At the r²SCAN with spin-orbit coupling level, orthorhombic In4 S1 Te2 (space group P21212) (temperature: 300, doping: 19) shows a m*_cond (10¹⁹ electrons/cm³, 300 K) of 0.21 m₀, a maximum n-type power factor at 300 K (τ = 10 fs) of 1.9 μW/(cm K²), a maximum n-type power factor along the best axis at 300 K (τ = 10 fs) of 2.2 μW/(cm K²), a conductivity mass of holes (p = 10¹⁹ cm⁻³, T = 300 K) of 0.99 m₀, a peak thermoelectric power factor (PF) for holes at 300 K with a constant relaxation time of 10 fs of 4.5 μW/(cm K²) and a (S²σ)_max for hole doping along the highest-PF axis (CRTA, τ = 10 fs, T = 300 K) of 6.8 μW/(cm K²).